Computed values

Within RPBE ΔSCF on r2SCAN+rVV10 geometries, a surface Pt atom (bonded to 9 Pt, and to Ru of the adsorbate; 0.8 Å below the adsorbate-free surface's top heavy atom) beside the adsorbed product of the step RuCp2 → C10H9Ru* + H* (RuCp2 dissociates at a C-H bond of a ring) on Pt(111), with a quarter layer of O in fcc hollows (2×2) (coverage 0.94 per nm²) (remark: its lab check passed, but had no case like this; the program warned about the relaxation's electronic state; the product may have lower forms) is found to have a Pt 4f7/2 BE (vs. EF, one-point calibration to experiment) of 70.81 eV and a ΔEB(Pt 4f7/2) relative to the substrate line of -0.25 eV.